First-principles data

When C6H16N6NiS2 (space group P-1) is calculated with r2SCAN+rVV10, the incompressibility is 16 GPa. When Ba4YPt3O12 (space group C2/m) is calculated with r2SCAN, the incompressibility is 110 GPa. We ran r2SCAN on Zr3TiRu4 (space group Pmmm) and found that its incompressibility is 198 GPa. When SnZn2Zr (space group P4/mmm, tetragonal) is calculated with r2SCAN, the incompressibility is 103 GPa. We ran r2SCAN on In2Mg4NiPt (space group P-6m2, hexagonal) and found that its incompressibility is 80 GPa. When RbH2PO4·H2O (space group P21/c) is calculated with r2SCAN, the incompressibility is 21 GPa. When In2SiTe6 (space group C2/c, monoclinic) is calculated with r2SCAN+rVV10, the incompressibility is 16 GPa. When Ga2GeMg8 (space group C2/m, monoclinic) is calculated with r2SCAN, the incompressibility is 46 GPa.